Simulation summary

We ran B2GP-PLYP-D3(BJ)//ωB97X-D3(BJ) on the gas-phase dissociative electron attachment e⁻ + SiEt(OMe) → SiEt + OCH3⁻ (remark: not checked against measurements) and found that its 0 K thermochemical limit for the reaction is 3.18 eV.
When the gas-phase dissociative ionization e⁻ + CH2OH → CH2 + OH⁺ + 2 e⁻ (parent molecule: hydroxymethyl radical) is calculated with B2GP-PLYP-D3(BJ)//ωB97X-D3(BJ) (remark: not checked against measurements), the 0 K thermochemical limit for the reaction is 17.41 eV.
When the gas-phase dissociative ionization e⁻ + AlH(SMe) → AlH⁺ + SMe + 2 e⁻ is calculated with CCSD(T)//ωB97X-D3(BJ) (remark: not checked against measurements), the 0 K thermochemical limit for the reaction is 10.65 eV.
When the process ClNO(g) + e⁻ → NO(g) + Cl⁺(g) + 2e⁻ is calculated with PBE0-D3(BJ)//ωB97X-D3(BJ) (remark: not checked against measurements), the 0 K thermochemical limit for the reaction is 14.64 eV.
We ran CCSD(T)//ωB97X-D3(BJ) on electron-impact dissociative attachment of SnF(OH)3 gas forming Sn(OH)3 and F⁻ (remark: not checked against measurements) and found that its 0 K thermochemical limit for the reaction is 1.59 eV.
When the gas-phase dissociative ionization e⁻ + 1,4-C6H4F2 → C6H4F (SMILES Fc1cc[c]cc1) + F⁺ + 2 e⁻ (parent molecule: 1,4-difluorobenzene) is calculated with PBE0-D3(BJ)//ωB97X-D3(BJ), the 0 K thermochemical limit for the reaction is 22.79 eV.
We ran PBE0-D3(BJ)//ωB97X-D3(BJ) on the gas-phase dissociative electron attachment e⁻ + IrClBr2 → IrClBr + Br⁻ (remark: not checked against measurements) and found that its 0 K thermochemical limit for the reaction is -1.11 eV.
When Ir(CO)2⁻ formation by electron attachment to gas-phase IrI(CO)2 with loss of a neutral iodine atom is calculated with r2SCAN-D4//ωB97X-D3(BJ) (remark: not checked against measurements), the 0 K thermochemical limit for the reaction is 0.78 eV.
When CFI⁻ formation through loss of neutral CF2 in DEA to gaseous C2F3I (parent molecule: trifluoroiodoethylene) is calculated with PBE0-D3(BJ)//ωB97X-D3(BJ) (remark: not checked against measurements), the 0 K thermochemical limit for the reaction is 2.32 eV.
We ran r2SCAN-D4//ωB97X-D3(BJ) on MoClBr⁻ formation by electron attachment to gas-phase MoOClBr with loss of a neutral oxygen atom (remark: not checked against measurements) and found that its 0 K thermochemical limit for the reaction is 4.33 eV.
We ran ωB97M-V//ωB97X-D3(BJ) on the gas-phase dissociative electron attachment e⁻ + SnPhCl3 → SnCl3 + Ph⁻ (remark: not checked against measurements) and found that its 0 K thermochemical limit for the reaction is 2.17 eV.
When the gas-phase dissociative electron attachment e⁻ + Si(nPr)(OMe)2 → Si(OMe)2 + nPr⁻ is calculated with ωB97M-V//ωB97X-D3(BJ) (remark: not checked against measurements), the 0 K thermochemical limit for the reaction is 1.48 eV.